First-principles data

When EtSH adsorbed on bare tetragonal W2N(001), of the β-Mo2N type (coverage 0.68 per nm², reacted: split into C2H5S (on W) and H (on W), 1 S-H bond opened) is calculated with rev-vdW-DF2 (remark: the same calculation in r2SCAN+rVV10 missed its lab check; the surface is metastable, as it has a lower form; other products may be lower), the reactive adsorption energy E_ads vs. gas-phase adsorbate (more negative = stronger binding) is -2.89 eV.
We ran HSE06-D3//r²SCAN+rVV10 on ClF3 adsorbed on GaN(0001), with NH2 on three in four of the top Ga atoms and NH3 on the rest (coverage 0.95 per nm², reacted: split into F2Cl (unbound) and F (on N), 1 Cl-F bond opened) (remark: not checked against measurements; the slab has an unscreened polarization field; other products may be lower) and found that its reactive adsorption energy E_ads vs. gas-phase adsorbate (more negative = stronger binding) is -2.25 eV.
When AlMe2(OiPr) adsorbed on Ge(100)-(2×1), with one Cl on each dimer atom (coverage 0.78 per nm², reacted: AlC5H13OCl (with Cl from the surface, on Ge)) is calculated with HSE06-D3//r²SCAN+rVV10 (remark: not checked against measurements; counts from the monomer, though the vapour can be largely dimers; other products may be lower), the reactive adsorption energy E_ads vs. gas-phase adsorbate (more negative = stronger binding) is -1.04 eV.
When AlMe2Cl adsorbed on fluorinated rutile SnO2(110), with 4.7 terminal F and 4.7 bridging F per nm² (coverage 0.78 per nm², reacted: its Al on 2 F, rearranged, and in the adsorbate 1 Al-C bond opened and 1 C-C bond formed) is calculated with r²SCAN+rVV10 (remark: not checked against measurements; electrons probably enter the slab's conduction band, so it's sensitive to the cell and method; depends on the slab's thickness; counts from the monomer, though the vapour can be largely dimers), the reactive adsorption energy E_ads vs. gas-phase adsorbate (more negative = stronger binding) is -3.15 eV.